First-principles data

ordered InAs0.75Sb0.25 (P-43m, No. 215) by GGA-PBEsol -> K0 51 GPa
ordered PtGe0.5Si0.5 (Pmc21, No. 26) by r²SCAN (remark: doubtful: it includes the strain energy of another functional's geometry) -> ΔEf -0.56 eV/atom
ordered InP0.2As0.8 (R3m, No. 160), Ge_As (site 1 of 4), 25% Ge by r²SCAN -> lattice parameter along the a axis 4.270 Å, c lattice constant 53.26 Å, average bond length at the dopant site (4 nearest neighbors) 2.672 Å, ΔV_atom/V_atom 0.399 %
lead tin iodide (Pb2SnI6) (P-3m1, No. 164), V_Sn⁰, 36-atom cell, from the pure elements by r²SCAN+rVV10 (remark: doubtful: it includes the strain energy of another functional's geometry) -> formation energy E_f 2.20 eV
Sr2ZrTiO6 (I4/m) by r²SCAN+D3(BJ)-ATM (remark: doubtful: the cell and its end members may not have kept one structure) -> mixing enthalpy with respect to I4/mcm SrTiO3 and I4/mcm SrZrO3 9.070 meV atom⁻¹
PtSeTe (P3m1, No. 156), Sb_Te, 25% Sb by GGA-PBEsol (remark: doubtful) -> average bond length at the dopant site (3 nearest neighbors) 2.663 Å
ordered W0.5Mo0.5SeTe (P-6m2, No. 187), Mo_W⁰, under -0.75% of biaxial strain in the (0001) plane (on the ordered crystal's own axes), 24-atom cell by HSE03 (remark: doubtful: the step to a band edge, which was taken from another method's bands, may not hold here) -> computed largest eigenvalue gap in the neighborhood of the Fermi level 0.807 eV, computed energy gap between occupied and unoccupied states 0.807 eV
alpha-lead fluoride (Pnma, No. 62), (001) facet, 11.5 Å film by r²SCAN -> mean nearest-neighbor separation 2.381 Å, geometric slab thickness excluding atomic radii 9.700 Å, separation of the closest pair of atoms 2.269 Å
MgScAg2 (P4/mmm) by GGA-PBE -> crystallographic density Dx 6.043 g/cc, mean nearest-neighbor separation 2.941 Å, avg. distance from Sc to its 8 NNs 2.941 Å, avg. distance from Mg to its 8 NNs 2.941 Å
antifluorite Mg2Ge (Fm-3m), (111) surface, 11.1 Å film by PBEsol+D3(BJ) -> electron affinity (EA) 2.27 eV
intermetallic CdBe4Au3 (R3, No. 146), Zn_Be (13-fold site), 25% Zn by GGA-PBE -> density of electronic states g(E) within roughly 0.4 eV on either side of the Fermi level 0.226 states/eV per atom
magnesium mercury zinc telluride (MgHgZnTe3) (Imm2, No. 44), (100) facet, 8.9 Å film by HSE06@PBE -> computed band gap Eg 2.08 eV
gallium scandium aluminum oxide (Ga4ScAl3O12) (P1, No. 1) by GGA-PBEsol -> mean atomic volume 10.4 A^3/atom
CdI2-type titanium ditelluride, 2D form, 2 layers by PBEsol+D3(BJ)-ATM -> cleavage energy 0.97 J m⁻²
tantalum pentoxide (Ta2O5) (Pmmn, No. 59) by GGA-PBEsol -> computed band gap Eg 2.18 eV; vs measured: Ta2O5 (phase not stated): band gap 4.2 eV (300 K)
intermetallic Cd3Ag3In2 (Fmmm, No. 69) by r²SCAN -> density of electronic states g(E) within roughly 0.4 eV on either side of the Fermi level 0.310 states/eV per atom, mixing enthalpy with respect to Pm-3m Ag3In and Pm-3m Cd3In 9.112 meV atom⁻¹